Within r2SCAN, MgAgAuZn2 [Cmcm] is found to have a heat of formation of -0.18 eV/atom. MgZrRhPt [F-43m] was studied in r2SCAN, where its heat of formation equals -0.92 eV/atom. fcc Nd [Fm$\bar{3}$m] was studied in r2SCAN, where its heat of formation equals 0.01 eV/atom. Ca$_{2}$F$_{8}$Zn [P$\bar{1}$] was studied in r2SCAN, where its heat of formation equals -2.94 eV/atom.